Calculated properties

CaAl2Si2-type BaMg2As2 (P-3m1), La on Ba's site, in the growth that favours it most; r2SCAN+rVV10 with HSE06 band edges; E_f(q = +1, E_F = E_VBM) -1.26 eV; E_f(q = 0, E_F = E_VBM) 0.38 eV
Cu2ZnIn2S5 (Cm, #8), In-site Pr, Wyckoff position 2a at (0.6, 0, 0.6), chemical potentials most favourable to the defect; r2SCAN with HSE06 band edges; E_f(q = 0, E_F = E_VBM) 1.27 eV; E_f(q = -1, E_F = E_VBM) 3.34 eV
monoclinic barium hexaselenodiphosphate(IV) (No. 14), hydrogen in an interstitial position (H_{i}), in the growth that favours it most; r2SCAN+rVV10 with HSE06 band edges (remark: further charges may be stable); E_f(q = +1, E_F = E_VBM) 0.29 eV; E_f(q = 0, E_F = E_VBM) 2.31 eV; E_f(q = -1, E_F = E_VBM) 3.48 eV
Rh2Lu Laves phase (100) surface, terminated by a half layer of Rh, with Lu beneath; r²SCAN; change in distance of the outermost Rh atoms from the slab midplane on relaxation -0.17 Å